DFT results

- Cu2 Mg1 S4 Si1 [Pmn21, No. 31], substitutional Sb on the Si site, 1 in 4: r2SCAN net spin moment of the cell 1 μB, largest spin moment on one atom 0.171 μB
- O5 Si1 Zn2 [Cm, No. 8], substitutional Cu on the Zn site, 1 in 8: r2SCAN net spin moment of the cell 1 μB, largest spin moment on one atom 0.646 μB